Computed values

According to PBEsol on HSE06 geometries, a tellurium–hydrogen defect pair (Te_P–Hᵢ) in cubic gallium monophosphide (charge +1, spin 1/2, about Cs symmetry, nucleus: P with 4 Ga at 2.36 to 2.37 Å, 2.36 Å from the atom with the most spin, mean of 2 alike) (remark: this charge is never the stable one; the isotropic part lacks core polarization; in a test radical the isotropic part was over 25% off the all-electron value) has a ³¹P Fermi contact hyperfine constant of 58.1 MHz and a dipolar ³¹P hyperfine coupling T (A∥ = A_iso + 2T) of 11.0 MHz.